[r²SCAN] cubic perovskite BaNbO3: net magnetic moment μ = 0.00 μB per atom
[r²SCAN] tetragonal Ge1 O6 Sn2 [P4_2/mnm]: bulk modulus B = 220 GPa
[HSE06] Sc2ZnC2 [I4/mmm]: mass per unit volume = 4.29 g/cm³, formation energy with respect to competing phases = 141 meV atom⁻¹
[r²SCAN] gamma-MgAgSb: mass per unit volume = 5.72 g/cm³, formation energy with respect to competing phases = 36 meV atom⁻¹, atomization energy per atom = 2.62 eV/atom